Simulation summary

r2SCAN ΔSCF run on amorphous HfO2 and amorphous SiO2 between TiN(001) electrodes with 1.7 more O per nm², O atom (bonded to 1 Si at 1.59 Å and 1 Ti at 1.85 Å with an angle of 157°; 2.0 Å into the amorphous SiO2 from the electrode's outer plane) in a stack (remark: atoms' shifts narrowly missed their lab check; one small model of the interface; the oxide's binding energies are probably too high) finished: Fermi-level-referenced O 1s binding energy (calibrated with one measured line) = 530.57 eV
rev-vdW-DF2 run on Ga on Sn's site in free-standing monolayer 1T-SnS2 finished: stable charge state at midgap Fermi level = -1 e
ωB97X-D3(BJ) run on gaseous FeCpCl(CO)⁺, quartet, cation of: carbonylchloro(cyclopentadienyl)iron finished: ZPVE = 2.558 eV
r2SCAN+rVV10//rev-vdW-DF2 run on the reaction MoO(PhMe)* → Mo(PhMe)* + O* on Mo(110) (remark: the same calculation in rev-vdW-DF2 missed its lab check; the saddle has no imaginary mode on a rigid slab) finished: activation energy from the adsorbed reactant = 0.85 eV
HSE06 ΔSCF on r2SCAN+rVV10 geometries run on clean Si(100)-p(2×2) surface with asymmetric dimers, C atom (bonded to 3 H and C; one of 3 alike) of intact adsorbed tBuNH2, coverage 0.85 per nm² (remark: not checked against measurements) finished: core-level C 1s binding-energy shift (relative to C bonded to 3 H and C in gaseous tBuNH2) = -0.11 eV
PBEsol ΔSCF on r2SCAN+rVV10 geometries run on pristine rhodium (111) substrate, N atom (bonded to 2 C and Zr) of intact adsorbed Zr(NMe2)4, coverage 1.01 per nm² (remark: its lab check passed, but had no case like this; the hole is probably overscreened in this small cell; a charge-transfer final state, so the main line may lie higher) finished: N 1s XPS peak position on a Fermi-referenced binding-energy scale calibrated with one measured line = 397.94 eV
PBE0-D3(BJ)//ωB97X-D3(BJ) run on gas-phase ion-pair formation e⁻ + RhMeF → RhMe⁺ + F⁻ + e⁻ (remark: not checked against measurements) finished: thermodynamic threshold (T = 0 K) = 8.40 eV
PBE0-D3(BJ)//ωB97X-D3(BJ) run on gas-phase dissociative electron attachment e⁻ + FeCp(CO) → FeCp⁻ + CO (remark: not checked against measurements) finished: thermodynamic threshold (T = 0 K) = 1.17 eV